tetragonal TaSiBi (P4/nmm)
functional: PET-OMAD-S (machine-learned potential)
GH: 71.44 GPa
Hill-averaged Young's modulus: 179.0 GPa
elastic constant C11: 187.0 GPa
elastic constant C12: 103.4 GPa
elastic constant C13: 89.16 GPa
elastic constant C33: 155.9 GPa

rhombohedral ordered MgS₀.₂Te₀.₈ (R3m)
functional: PET-MAD-S 1.6 (machine-learned potential)
GH: 13.66 GPa
Hill-averaged Young's modulus: 36.56 GPa
elastic constant C11: 59.60 GPa
elastic constant C12: 26.99 GPa
elastic constant C13: 24.65 GPa
elastic constant C33: 68.00 GPa